Computed values

Compound & Case & Method & Remark & DOS within ~0.4 eV of E$_{F}$ [states/eV per atom] & Spin polarization near the Fermi level [%] & Total magnetization of the cell [μ_B] & Largest atomic spin magnetic moment [μ_B] \\
\hline
cubic double perovskite Ba$_{2}$CaOsO$_{6}$ & N-on-O substitution, dopant: N, 8.33% & LDA & doubtful: the cells may be in different spin or electronic states, so their differences needn't come from the stated change & 0.365 & 19.57 & 1.105 & 0.938 \\